First-principles data

TaC (tantalum carbide) [P6$_3$/mmc, hexagonal] by PBEsol → magnetic moment 0.00 μB/atom